Calculations on SrPtSnSiGe (P4mm, No. 99) (periodic 1/1 multilayer) with DFT-PBEsol yield a density of electronic states g(E) within roughly 0.4 eV on either side of the Fermi level of 0.298 states/eV per atom, a VRH shear modulus G of 36.79 GPa, a Young's modulus E in the Hill approximation of 96.73 GPa, a Hill-averaged Poisson ratio of 0.315, a longitudinal sound velocity v$_l$ (polycrystalline) of 4.162 km/s and an aggregate shear-wave velocity V$_S$ of 2.164 km/s. With RPA@r2SCAN, we obtain for LiNbO2 (P63/mmc) a ΔH$_f$ of -2.57 eV/atom. Calculations on TiPt$_2$S$_6$ (R$\bar{3}$, No. 148) with HSE06+D3 yield a crystallographic density D$_x$ of 5.956 g/cm^3, a mean distance to the closest neighbouring atom of 2.382 angstrom, a lattice parameter along the a axis of 5.972 angstrom, a c lattice constant of 17.07 angstrom and an average bond length from S to its 3 closest atoms of 2.393 angstrom. Calculations on TiNbPt$_2$Si$_2$ (P2$_1$/c, No. 14) (periodic 2/2 multilayer) with DFT (r2SCAN) yield a ΔH$_f$ of -0.97 eV/atom. Calculations on zinc-blende GeC with WC+SOC yield an average electron effective mass of 0.32 m_0. With MS1, we obtain for ZnRuPt$_3$ (P2/m, No. 10) (periodic 1/1 multilayer) (remark: doubtful: it includes the strain energy of another functional's geometry) a ΔH$_f$ of -0.03 eV/atom. With r2SCAN+rVV10, we obtain for Sn$_2$Bi$_2$Te$_3$Se$_3$ (P$\bar{1}$, No. 2) (periodic 2/2 multilayer) a ΔH$_f$ of -0.30 eV/atom. Calculations on Cr$_3$Cu (Pm$\bar{3}$n, No. 223) with DFT (r2SCAN) yield a density of electronic states g(E) within roughly 0.4 eV on either side of the Fermi level of 1.040 states/eV per atom. Calculations on Mg$_4$ZnSiAl$_4$ (Pmmm, No. 47) (periodic 1/1 multilayer) with PET-OMAD-S (machine-learned potential) yield a ΔH$_f$ of 0.03 eV/atom. With hybrid DFT (HSE06), we obtain for a free-standing 2D crystal of PbAt$_2$ (2L, θ = 0°, At aligned over a deeper At atom) an IP of 6.25 eV. Calculations on CeSnO$_4$ (R$\bar{3}$m, No. 166) (periodic 1/1 multilayer) with PET-OMat-S (machine-learned potential) yield a V/N of 12.6 Å³/atom. With MEAM (force field), we obtain for Mn$_4$FeCoNi$_2$ (Pmmm, No. 47) (periodic 1/1 multilayer) a compression modulus of 161 GPa. Calculations on Fe$_2$C (Pnnm, No. 58) with PBEsol+DMFT yield a theoretical electronic band gap of 0.00 eV. With mBEEF, we obtain for a free-standing 2D crystal of BSe an electron affinity of 2.91 eV. Calculations on delafossite CuAlO$_2$ (R$\bar{3}$m, No. 166) with hybrid DFT (HSE06) yield a theoretical electronic band gap of 3.48 eV. Calculations on ZrTl$_3$Cd$_3$ (R$\bar{3}$m, No. 166) (periodic 1/1 multilayer) with DFT (LDA) yield a density of electronic states g(E) within roughly 0.4 eV on either side of the Fermi level of 0.378 states/eV per atom. Calculations on Sc2Os3Co (R-3m) with optB88-vdW (remark: doubtful: it includes the strain energy of another functional's geometry) yield a ΔH$_f$ of -0.43 eV/atom. With DFT (r2SCAN), we obtain for FeRuSi4 (Pmma) (2 + 2 superlattice) an average bond length from Ru to its 8 closest atoms of 2.465 angstrom. With DFT-PBEsol, we obtain for Mo2RhNi (Pmmn) a reflectance R at λ = 589 nm of 62.34 %, a refractive index n (λ = 589 nm) of 4.492, an imaginary refractive index (589 nm) of 4.189, a refractive index n (λ = 193 nm) of 1.003 and an imaginary refractive index (193 nm) of 2.748. Calculations on RhIn$_2$ (P4/mmm, No. 123) with RPA@r2SCAN yield a ΔH$_f$ of -0.36 eV/atom. Calculations on a sheet of CdBr2 (two layers, parallel, Br over a deeper Br) with rev-vdW-DF2 yield an electron affinity of 4.44 eV. With PBEsol+DMFT, we obtain for MgMnW2O8 (P-1) (2 + 2 superlattice) (remark: not the ground state) a maximum long-time d-shell magnetic moment in the paramagnetic phase of 4.802 Bohr magnetons and a largest instantaneous d-shell magnetic moment of 4.824 Bohr magnetons. With PET-OMat-S (machine-learned potential), we obtain for Sc6Ru4FeCo (Pmmm) (1 + 1 superlattice) a ΔH$_f$ of -0.40 eV/atom. Calculations on MnWP$_2$ (P6$_3$/mmc, No. 194) with WC yield a magnetization M of 0.38 μB/atom. Calculations on K2ScInO4 (P-6m2) (2 + 2 superlattice) with DFT (r2SCAN) yield an average electron effective mass of 0.51 m_0. With r2SCAN+SOC, we obtain for CaMgLa$_2$Ga$_8$ (P$\bar{4}$m2, No. 115) (periodic 1/1 multilayer) a ΔH$_f$ of -0.43 eV/atom. With DFT (r2SCAN), we obtain for Rb$_2$HfF$_4$Br$_2$ (C2/m, No. 12) (remark: doubtful) a hole effective mass (harmonic mean over directions) of 5.776 m_0. Calculations on wurtzite MgS (P63mc) with HISS yield a hole effective mass (harmonic mean over directions) of 0.709 m_0, a VRH shear modulus G of 21.59 GPa, a Young's modulus E in the Hill approximation of 58.02 GPa, a C$_{11}$ of 93.48 GPa, a C$_{12}$ of 51.38 GPa and a C$_{13}$ of 44.30 GPa. Calculations on Fe$_2$CuCo$_2$NiCd$_2$ (P$\bar{4}$m2, No. 115) with DFT-PBEsol yield a magnetization M of 1.07 μB/atom. Experimentally, CMo2 (phase not stated) has a formation enthalpy of -45.56 kJ/mol (298 K). With MS2, we obtain for CMo$_2$ (P$\bar{3}$m1, No. 164) (remark: doubtful: it includes the strain energy of another functional's geometry) a ΔH$_f$ of -0.01 eV/atom. With PET-OMat-S (machine-learned potential), we obtain for Sr2Rh (Fm-3m) a ΔH$_f$ of -0.12 eV/atom. Calculations on SrCaAg$_2$AsP (P$\bar{3}$m1, No. 164) (periodic 2/2 multilayer) with PET-OMAD-S (machine-learned potential) yield a V/N of 22.0 Å³/atom.